Formula  Case  Method  Remark  Adsorbate-induced vacuum level shift relative to the adsorbate-free surface [eV]
amorphous SiO2 surface with OH at an areal density of 4.1 nm⁻²  adsorbed product of the step O-H* + SiPh(OMe)3 → O-Si(OMe)3* + C6H6, coverage 0.69 per nm²  r2SCAN on r2SCAN+rVV10 geometries  one small patch, and a learned potential made the glass; the surface is metastable, as it has a lower form; the product may have lower forms  -0.22